compound & case & method & remark & result \\
\hline
an N dangling bond (backed by two Si) near the interface of Si3N4 on the polar faces of Al0.25Ga0.75N & 4.6 Å into the amorphous Si3N4 from interface 2, the N face, (000-1), of Al0.25Ga0.75N against Si3N4 & DFT-r2SCAN & one site in one model; the same calculation in HSE06 missed its lab check & transition level above valence band of Al0.25Ga0.75N (0/-1) 1.07 eV \\
interstitial H near the interface of SiO2 on the polar faces of Al0.25Ga0.75N & 3.6 Å into the amorphous SiO2 from interface 1, the metal face, (0001), of Al0.25Ga0.75N against SiO2, bonded to 1 O at charge +1, bonded to 1 Si at charge -1 & DFT-HSE06 & one site in one model; one charge is only metastable; the defect moves or rebonds away from this site; not converged with the cell's size; its depth differs with its charge; this method missed its lab check & transition level above valence band of Al0.25Ga0.75N (+1/0) 4.50 eV; transition level below conduction band of Al0.25Ga0.75N (+1/0) -0.78 eV; transition level above valence band of amorphous SiO2 (+1/0) 5.51 eV; transition level below conduction band of amorphous SiO2 (+1/0) 1.96 eV \\
N vacancy plus F close to the interface between Al$_2$O$_3$ and the (0001) face of Al$_{0.25}$Ga$_{0.75}$N & depth 1.5 Å in the Al$_{0.25}$Ga$_{0.75}$N, Ga-polar (0001) face against Al$_2$O$_3$, interface 1 & DFT-r2SCAN & one site in one model; a metastable level in HSE06; the same calculation in HSE06 missed its lab check & transition level above valence band of Al0.25Ga0.75N (+2/+1) 2.20 eV; transition level above valence band of Al0.25Ga0.75N (+1/0) 1.61 eV \\